Relaxed structures from a DFT study of interstitial Na at the threading edge (a-type) dislocation in AlN (P63mc)

They can include metastable forms and reference structures, such as a clean host or a free molecule. Learned potentials proposed many of the starting structures, and made any amorphous part.

The defect in the dipole's cell (Al340N340Na, charge -2, net moment 1 μB), relaxed in r2SCAN:
681
Lattice="26.4386 0 -0.0002 1.6211 26.9622 -0.0001 0 0 9.9566" pbc="T T T"
Al 26.356 19.328 0.003
Al 2.894 19.509 0.002
Al 24.359 21.896 0.015
Al 27.544 22.106 0.001
Al 20.769 18.741 0.06
Na 20.514 21.691 0.173
N 8.974 9.043 1.824
N 22.173 16.242 1.839
N 19.261 16.382 1.837
N 20.788 18.992 1.801
N 17.943 19.288 1.823
N 18.942 0.155 1.899
N 22.236 0.153 1.905
N 15.6 0.343 1.899
N 25.554 0.297 1.901
N 2.426 0.465 1.9
N 12.285 0.545 1.898
N 5.727 0.621 1.901
N 9.001 0.667 1.901
N 20.59 2.802 1.898
N 23.835 2.84 1.9
N 17.343 2.868 1.899
N 0.678 2.966 1.901
N 14.037 3.048 1.901
N 3.99 3.134 1.901
N 7.343 3.321 1.904
N 10.687 3.276 1.903
N 19.022 5.493 1.895
N 22.2 5.473 1.895
N 25.392 5.535 1.898
N 15.819 5.598 1.9
N 2.185 5.672 1.903
N 12.539 5.813 1.909
N 5.484 5.89 1.911
N 8.975 6.241 1.935
N 17.616 8.246 1.884
N 20.661 8.171 1.885
N 23.724 8.188 1.888
N 26.776 8.293 1.89
N 14.62 8.414 1.882
N 3.333 8.483 1.885
N 11.739 8.694 1.861
N 6.198 8.77 1.859
N 19.201 10.922 1.873
N 22.184 10.879 1.876
N 25.167 10.954 1.881
N 1.675 11.136 1.884
N 16.254 11.08 1.875
N 13.353 11.32 1.872
N 4.577 11.382 1.878
N 7.478 11.611 1.862
N 10.47 11.587 1.861
N 20.699 13.591 1.858
N 23.654 13.61 1.869
N 17.772 13.744 1.862
N 26.577 13.793 1.881
N 3.047 14.03 1.884
N 14.868 13.977 1.869
N 5.977 14.228 1.877
N 11.955 14.201 1.87
N 8.969 14.286 1.872
N 25.069 16.429 1.875
N 16.372 16.638 1.858
N 1.526 16.69 1.887
N 13.446 16.85 1.869
N 4.47 16.874 1.885
N 7.46 16.966 1.881
N 10.466 16.96 1.876
N 23.537 19.007 1.852
N 26.375 19.339 1.891
N 2.902 19.518 1.889
N 15.007 19.501 1.861
N 5.921 19.628 1.887
N 12.004 19.625 1.875
N 8.966 19.666 1.883
N 24.387 21.904 1.91
N 16.837 22.084 1.852
N 27.555 22.1 1.898
N 4.265 22.238 1.895
N 13.681 22.249 1.879
N 7.408 22.32 1.891
N 10.545 22.325 1.886
N 22.225 24.384 1.905
N 18.781 24.601 1.876
N 25.635 24.587 1.905
N 2.505 24.769 1.899
N 15.462 24.797 1.89
N 5.762 24.911 1.897
N 12.207 24.943 1.892
N 8.988 24.98 1.895
Al 19.291 18.194 2.421
Al 16.427 18.449 2.449
Al 18.342 21.058 2.447
Al 15.226 21.291 2.446
Al 17.087 23.852 2.444
Al 18.957 1.958 2.475
Al 22.212 1.954 2.479
Al 15.659 2.128 2.477
Al 25.498 2.082 2.481
Al 2.365 2.248 2.482
Al 12.334 2.339 2.478
Al 5.694 2.418 2.48
Al 9.009 2.474 2.479
Al 20.604 4.595 2.48
Al 23.805 4.631 2.482
Al 17.401 4.66 2.48
Al 0.597 4.75 2.484
Al 14.145 4.83 2.485
Al 3.874 4.915 2.486
Al 7.248 5.111 2.499
Al 10.815 5.052 2.512
Al 19.112 7.286 2.482
Al 22.194 7.266 2.483
Al 25.282 7.327 2.486
Al 16.055 7.389 2.484
Al 1.909 7.457 2.49
Al 4.899 7.645 2.49
Al 13.055 7.578 2.488
Al 7.702 7.939 2.497
Al 10.21 7.886 2.491
Al 17.681 10.04 2.478
Al 20.679 9.962 2.478
Al 23.694 9.979 2.482
Al 26.693 10.086 2.486
Al 14.726 10.212 2.478
Al 3.208 10.276 2.486
Al 6.104 10.536 2.481
Al 11.824 10.474 2.476
Al 8.968 10.739 2.477
Al 19.197 12.709 2.469
Al 22.179 12.662 2.474
Al 25.16 12.74 2.482
Al 1.658 12.931 2.485
Al 16.256 12.877 2.47
Al 13.349 13.112 2.474
Al 4.569 13.166 2.484
Al 10.445 13.338 2.481
Al 7.487 13.358 2.484
Al 20.681 15.367 2.456
Al 23.659 15.384 2.476
Al 17.753 15.539 2.459
Al 26.582 15.583 2.485
Al 3.048 15.823 2.487
Al 14.856 15.777 2.467
Al 5.987 16.001 2.486
Al 11.934 15.979 2.477
Al 8.964 16.056 2.482
Al 22.141 18.001 2.455
Al 25.033 18.206 2.496
Al 1.469 18.488 2.489
Al 13.483 18.643 2.468
Al 4.438 18.66 2.486
Al 7.454 18.748 2.483
Al 10.48 18.743 2.477
Al 23.146 20.669 2.533
Al 26.059 21.115 2.494
Al 2.729 21.3 2.482
Al 5.857 21.412 2.48
Al 12.1 21.412 2.468
Al 8.98 21.451 2.476
N 20.007 21.883 2.542
Al 20.407 23.664 2.521
Al 23.994 23.667 2.487
Al 27.337 23.873 2.479
Al 4.165 24.021 2.478
Al 13.808 24.032 2.464
Al 7.39 24.107 2.477
Al 10.592 24.114 2.472
Al 22.204 26.219 2.47
Al 18.852 26.377 2.461
Al 25.543 26.372 2.478
Al 2.425 26.549 2.479
Al 15.533 26.583 2.469
Al 5.726 26.7 2.478
Al 12.246 26.736 2.473
Al 8.994 26.775 2.476
N 7.671 7.844 4.346
N 10.243 7.807 4.346
N 8.964 10.709 4.333
N 20.673 15.337 4.336
N 17.732 15.503 4.344
N 22.148 17.963 4.316
N 19.243 18.124 4.291
N 16.384 18.403 4.338
N 23.11 20.708 4.325
N 18.154 21.006 4.343
N 18.954 1.996 4.389
N 22.219 1.989 4.39
N 25.503 2.115 4.389
N 15.65 2.172 4.388
N 2.368 2.28 4.39
N 5.696 2.447 4.394
N 12.321 2.377 4.393
N 9.005 2.501 4.394
N 20.607 4.615 4.384
N 17.402 4.683 4.385
N 23.807 4.652 4.385
N 0.594 4.772 4.387
N 3.868 4.938 4.391
N 14.143 4.858 4.39
N 7.253 5.138 4.398
N 10.777 5.098 4.398
N 19.117 7.287 4.374
N 22.196 7.269 4.376
N 25.279 7.328 4.377
N 16.067 7.383 4.373
N 1.893 7.451 4.376
N 4.864 7.62 4.368
N 13.082 7.556 4.367
N 17.675 10.025 4.366
N 20.678 9.952 4.367
N 23.698 9.969 4.37
N 26.699 10.073 4.373
N 14.718 10.19 4.366
N 3.212 10.256 4.373
N 11.817 10.445 4.358
N 6.106 10.506 4.359
N 22.181 12.645 4.359
N 19.187 12.687 4.354
N 25.171 12.722 4.368
N 16.238 12.85 4.358
N 1.674 12.908 4.373
N 4.583 13.142 4.37
N 13.329 13.084 4.361
N 7.491 13.336 4.358
N 10.431 13.315 4.355
N 23.666 15.363 4.355
N 26.597 15.558 4.371
N 14.83 15.744 4.355
N 3.063 15.799 4.375
N 5.995 15.983 4.369
N 8.96 16.04 4.364
N 11.916 15.956 4.36
N 25.034 18.184 4.371
N 1.478 18.465 4.379
N 4.444 18.646 4.377
N 13.458 18.621 4.359
N 7.452 18.739 4.373
N 10.469 18.731 4.368
N 26.071 21.112 4.394
N 2.737 21.299 4.386
N 15.166 21.286 4.354
N 5.858 21.415 4.382
N 12.079 21.411 4.371
N 8.974 21.453 4.377
N 24.006 23.691 4.407
N 20.432 23.814 4.444
N 17.058 23.892 4.372
N 27.344 23.895 4.394
N 4.168 24.04 4.389
N 7.389 24.123 4.385
N 10.585 24.129 4.381
N 13.791 24.055 4.377
N 22.215 26.279 4.391
N 18.836 26.446 4.38
N 25.551 26.411 4.39
N 2.431 26.583 4.39
N 15.517 26.627 4.383
N 5.729 26.727 4.39
N 8.992 26.798 4.388
N 12.236 26.764 4.386
Al 19.859 21.918 4.486
Al 12.552 5.818 4.946
Al 5.467 5.895 4.944
Al 8.977 6.289 4.865
Al 8.971 8.983 4.947
Al 19.253 16.377 4.937
Al 16.359 16.627 4.947
Al 20.744 18.988 4.86
Al 17.928 19.275 4.937
Al 15.009 19.497 4.949
Al 18.933 0.168 4.959
Al 22.224 0.171 4.964
Al 25.545 0.32 4.969
Al 15.606 0.365 4.962
Al 2.422 0.489 4.969
Al 5.727 0.64 4.966
Al 12.29 0.563 4.962
Al 9.004 0.681 4.963
Al 20.587 2.812 4.965
Al 17.343 2.881 4.963
Al 23.83 2.855 4.966
Al 0.672 2.987 4.967
Al 14.041 3.067 4.962
Al 3.986 3.156 4.965
Al 7.343 3.34 4.958
Al 10.689 3.3 4.957
Al 19.026 5.497 4.964
Al 22.198 5.479 4.966
Al 25.385 5.544 4.966
Al 15.831 5.604 4.96
Al 2.171 5.682 4.963
Al 17.619 8.239 4.967
Al 20.661 8.168 4.967
Al 23.721 8.186 4.969
Al 26.77 8.288 4.971
Al 14.627 8.399 4.968
Al 3.325 8.469 4.972
Al 6.202 8.732 4.962
Al 11.736 8.662 4.96
Al 19.195 10.914 4.964
Al 22.183 10.874 4.967
Al 25.17 10.946 4.972
Al 1.681 11.121 4.974
Al 16.245 11.065 4.964
Al 13.342 11.299 4.964
Al 4.588 11.36 4.971
Al 7.487 11.582 4.968
Al 10.457 11.558 4.965
Al 20.692 13.586 4.958
Al 23.655 13.606 4.968
Al 17.758 13.731 4.955
Al 26.586 13.78 4.974
Al 3.059 14.012 4.974
Al 14.853 13.959 4.959
Al 5.988 14.21 4.972
Al 11.941 14.182 4.964
Al 8.968 14.271 4.968
Al 22.157 16.247 4.955
Al 25.067 16.425 4.975
Al 1.53 16.674 4.976
Al 13.439 16.837 4.959
Al 4.476 16.86 4.976
Al 10.464 16.95 4.967
Al 7.463 16.957 4.972
Al 23.496 19.051 4.976
Al 26.356 19.328 4.982
Al 2.893 19.509 4.98
Al 5.919 19.624 4.976
Al 12.007 19.62 4.964
Al 8.967 19.663 4.971
Al 24.348 21.882 4.984
Al 16.797 22.09 4.959
Al 27.544 22.104 4.978
Al 4.259 22.245 4.975
Al 7.408 22.326 4.971
Al 10.547 22.331 4.966
Al 13.679 22.253 4.957
Al 22.197 24.426 4.983
Al 18.778 24.639 4.992
Al 25.615 24.609 4.974
Al 2.495 24.791 4.973
Al 15.471 24.816 4.955
Al 5.76 24.928 4.97
Al 8.991 24.993 4.967
Al 12.213 24.956 4.962
N 19.696 22.009 6.638
N 20.734 18.983 6.735
Al 21.03 20.834 6.722
N 11.739 8.695 6.839
N 6.198 8.77 6.837
N 8.974 9.043 6.802
N 7.478 11.61 6.84
N 10.469 11.587 6.839
N 20.7 13.597 6.837
N 23.651 13.617 6.847
N 17.771 13.743 6.839
N 14.868 13.977 6.848
N 11.954 14.2 6.849
N 22.165 16.265 6.819
N 19.258 16.384 6.815
N 16.368 16.64 6.835
N 13.444 16.849 6.847
N 23.559 19.043 6.844
N 17.92 19.288 6.808
N 14.992 19.505 6.839
N 16.736 22.115 6.846
N 18.937 0.155 6.88
N 22.234 0.155 6.88
N 25.557 0.303 6.879
N 15.592 0.357 6.875
N 2.428 0.467 6.878
N 5.726 0.622 6.879
N 12.279 0.552 6.876
N 8.999 0.669 6.879
N 20.59 2.803 6.876
N 23.834 2.841 6.878
N 17.342 2.87 6.878
N 0.679 2.968 6.879
N 3.99 3.135 6.88
N 14.034 3.053 6.878
N 7.342 3.322 6.882
N 10.685 3.279 6.881
N 19.022 5.494 6.873
N 22.2 5.474 6.873
N 25.392 5.536 6.876
N 15.819 5.599 6.878
N 2.185 5.673 6.881
N 12.537 5.815 6.887
N 5.484 5.89 6.889
N 8.976 6.241 6.913
N 17.616 8.247 6.863
N 20.661 8.172 6.863
N 23.723 8.188 6.866
N 26.775 8.294 6.868
N 14.62 8.414 6.861
N 3.333 8.484 6.864
N 19.201 10.924 6.851
N 22.184 10.882 6.854
N 25.166 10.956 6.859
N 1.675 11.136 6.863
N 16.254 11.08 6.852
N 13.353 11.32 6.851
N 4.578 11.382 6.856
N 26.578 13.793 6.86
N 3.047 14.029 6.862
N 5.977 14.227 6.855
N 8.969 14.286 6.851
N 25.072 16.43 6.854
N 1.529 16.687 6.865
N 4.471 16.873 6.863
N 7.461 16.966 6.859
N 10.465 16.959 6.854
N 26.395 19.338 6.869
N 2.91 19.517 6.867
N 5.924 19.628 6.865
N 11.998 19.625 6.854
N 8.964 19.666 6.861
N 24.514 21.923 6.881
N 27.594 22.106 6.873
N 4.276 22.24 6.872
N 7.409 22.321 6.869
N 10.537 22.327 6.864
N 13.654 22.254 6.856
N 22.25 24.388 6.885
N 18.716 24.644 6.883
N 25.651 24.604 6.882
N 2.511 24.775 6.877
N 15.438 24.815 6.863
N 5.764 24.913 6.875
N 12.199 24.947 6.87
N 8.986 24.981 6.873
Al 19.198 12.711 7.446
Al 16.256 12.876 7.448
Al 20.682 15.373 7.432
Al 23.655 15.393 7.447
Al 17.748 15.535 7.43
Al 14.853 15.777 7.445
Al 22.151 18.032 7.404
Al 19.256 18.173 7.396
Al 16.408 18.449 7.436
Al 13.473 18.641 7.448
Al 18.225 21.097 7.415
Al 15.176 21.292 7.45
Al 12.085 21.412 7.45
Al 20.35 23.642 7.432
Al 17.04 23.877 7.441
Al 13.796 24.037 7.444
Al 15.526 26.595 7.45
Al 18.957 1.959 7.455
Al 22.212 1.954 7.457
Al 15.655 2.135 7.458
Al 25.499 2.086 7.459
Al 2.366 2.25 7.46
Al 12.332 2.344 7.457
Al 5.694 2.419 7.458
Al 9.009 2.476 7.458
Al 20.604 4.596 7.459
Al 23.805 4.632 7.46
Al 17.401 4.662 7.459
Al 0.597 4.752 7.463
Al 14.144 4.833 7.463
Al 3.874 4.915 7.465
Al 7.248 5.112 7.478
Al 10.812 5.054 7.491
Al 19.112 7.287 7.46
Al 22.194 7.267 7.461
Al 25.282 7.327 7.464
Al 16.055 7.39 7.463
Al 1.909 7.458 7.468
Al 4.899 7.645 7.469
Al 13.055 7.578 7.467
Al 7.702 7.939 7.476
Al 10.211 7.886 7.469
Al 17.681 10.041 7.456
Al 20.679 9.963 7.456
Al 23.694 9.98 7.46
Al 26.693 10.088 7.464
Al 14.726 10.212 7.456
Al 3.208 10.276 7.464
Al 6.104 10.535 7.46
Al 11.824 10.474 7.455
Al 8.968 10.739 7.456
Al 22.179 12.665 7.451
Al 25.158 12.743 7.459
Al 1.658 12.93 7.463
Al 13.349 13.112 7.452
Al 4.569 13.165 7.463
Al 10.445 13.338 7.459
Al 7.487 13.358 7.463
Al 26.583 15.583 7.464
Al 3.05 15.821 7.465
Al 5.988 16 7.464
Al 11.933 15.978 7.455
Al 8.964 16.055 7.461
Al 25.04 18.212 7.466
Al 1.479 18.484 7.468
Al 4.443 18.658 7.465
Al 7.454 18.747 7.461
Al 10.477 18.742 7.456
Al 26.11 21.121 7.466
Al 2.748 21.3 7.462
Al 5.861 21.412 7.459
Al 8.977 21.451 7.455
Al 24.019 23.661 7.454
Al 27.344 23.876 7.455
Al 4.168 24.022 7.456
Al 7.39 24.108 7.455
Al 10.588 24.115 7.451
Al 22.202 26.214 7.458
Al 18.84 26.399 7.469
Al 25.545 26.38 7.456
Al 2.427 26.553 7.457
Al 5.726 26.701 7.456
Al 12.243 26.74 7.452
Al 8.993 26.776 7.454
Al 23.218 20.779 7.587
N 4.865 7.62 9.346
N 13.082 7.555 9.345
N 7.671 7.844 9.325
N 10.243 7.807 9.324
N 17.675 10.024 9.344
N 20.678 9.951 9.345
N 23.699 9.968 9.348
N 14.717 10.189 9.344
N 11.816 10.445 9.337
N 6.106 10.506 9.337
N 8.964 10.709 9.312
N 22.183 12.642 9.336
N 19.186 12.684 9.332
N 25.175 12.718 9.345
N 16.236 12.847 9.336
N 4.583 13.142 9.348
N 13.328 13.084 9.34
N 7.492 13.336 9.336
N 10.431 13.315 9.334
N 20.676 15.329 9.314
N 23.679 15.35 9.327
N 17.725 15.494 9.316
N 26.601 15.557 9.35
N 14.829 15.742 9.334
N 5.996 15.983 9.348
N 8.96 16.04 9.343
N 11.917 15.956 9.339
N 22.174 17.935 9.266
N 19.264 18.106 9.27
N 25.041 18.181 9.344
N 16.396 18.393 9.321
N 13.465 18.621 9.338
N 10.472 18.731 9.347
N 18.238 20.98 9.272
N 15.186 21.284 9.349
N 20.481 23.877 9.29
N 18.955 1.998 9.367
N 22.225 1.998 9.368
N 25.505 2.117 9.367
N 15.648 2.171 9.369
N 2.369 2.281 9.369
N 5.696 2.447 9.373
N 12.321 2.375 9.372
N 9.006 2.5 9.372
N 20.608 4.616 9.363
N 17.402 4.683 9.364
N 23.809 4.654 9.363
N 0.595 4.772 9.365
N 3.869 4.938 9.37
N 14.142 4.857 9.369
N 7.253 5.138 9.377
N 10.777 5.098 9.377
N 19.117 7.286 9.353
N 22.196 7.269 9.354
N 25.279 7.329 9.355
N 16.066 7.382 9.351
N 1.894 7.45 9.354
N 26.7 10.072 9.351
N 3.213 10.256 9.351
N 1.676 12.907 9.351
N 3.064 15.799 9.354
N 1.48 18.465 9.359
N 4.445 18.646 9.356
N 7.454 18.739 9.352
N 23.093 20.717 9.434
N 26.074 21.114 9.377
N 2.739 21.3 9.368
N 5.859 21.415 9.362
N 12.086 21.411 9.352
N 8.976 21.454 9.357
N 24.018 23.695 9.379
N 17.062 23.889 9.354
N 27.347 23.896 9.372
N 4.169 24.04 9.368
N 7.39 24.123 9.364
N 10.586 24.128 9.36
N 13.795 24.053 9.356
N 22.236 26.309 9.374
N 18.834 26.449 9.375
N 25.556 26.416 9.37
N 2.433 26.583 9.368
N 15.518 26.622 9.365
N 5.73 26.727 9.368
N 8.992 26.798 9.366
N 12.236 26.763 9.365
Al 8.977 6.289 9.844
Al 18.936 0.164 9.932
Al 22.234 0.182 9.943
Al 25.547 0.322 9.947
Al 15.608 0.357 9.943
Al 2.423 0.49 9.948
Al 5.728 0.639 9.945
Al 12.292 0.559 9.94
Al 9.005 0.68 9.942
Al 20.588 2.812 9.942
Al 17.343 2.879 9.94
Al 23.833 2.859 9.945
Al 0.673 2.987 9.946
Al 14.042 3.065 9.941
Al 3.986 3.156 9.944
Al 7.343 3.34 9.937
Al 10.69 3.299 9.936
Al 19.026 5.496 9.942
Al 22.199 5.479 9.944
Al 25.386 5.545 9.944
Al 15.83 5.603 9.939
Al 2.171 5.682 9.941
Al 12.552 5.817 9.925
Al 5.467 5.895 9.922
Al 17.619 8.238 9.945
Al 20.661 8.168 9.945
Al 23.722 8.185 9.947
Al 26.771 8.288 9.95
Al 14.627 8.398 9.946
Al 6.202 8.732 9.94
Al 11.736 8.662 9.938
Al 8.971 8.983 9.925
Al 19.195 10.911 9.942
Al 22.183 10.871 9.946
Al 16.244 11.063 9.942
Al 13.341 11.298 9.942
Al 4.588 11.36 9.95
Al 7.487 11.582 9.946
Al 10.457 11.558 9.943
Al 20.692 13.577 9.937
Al 23.659 13.597 9.947
Al 17.755 13.724 9.935
Al 14.852 13.958 9.937
Al 11.941 14.182 9.943
Al 8.968 14.272 9.946
Al 22.175 16.216 9.93
Al 19.241 16.344 9.921
Al 16.358 16.623 9.928
Al 13.44 16.837 9.938
Al 10.465 16.95 9.946
Al 23.503 19.037 9.948
Al 17.952 19.292 9.897
Al 15.024 19.493 9.93
Al 12.012 19.62 9.943
Al 8.969 19.663 9.949
Al 16.891 22.064 9.909
Al 10.552 22.33 9.945
Al 13.696 22.252 9.94
Al 22.179 24.444 9.907
Al 18.842 24.584 9.909
Al 25.616 24.612 9.946
Al 15.484 24.803 9.937
Al 5.761 24.928 9.949
Al 8.993 24.992 9.945
Al 12.217 24.954 9.94
Al 3.325 8.469 9.95
Al 25.171 10.944 9.95
Al 1.682 11.121 9.952
Al 26.588 13.779 9.952
Al 3.06 14.012 9.952
Al 5.989 14.21 9.951
Al 25.073 16.422 9.951
Al 1.532 16.674 9.955
Al 4.477 16.86 9.955
Al 7.464 16.957 9.951
Al 5.92 19.624 9.955
Al 4.261 22.246 9.955
Al 7.41 22.326 9.95
Al 2.496 24.791 9.95
